{"compound": "Ti5Pd3", "space_group": "P4/mmm", "system": "neutral Pd-on-Ti antisite (Pd(Ti)) (site 2 of 3), 32-atom host supercell", "method": "HSE06", "density of states within about 0.4 eV of the Fermi energy [states/eV per atom]": 0.723}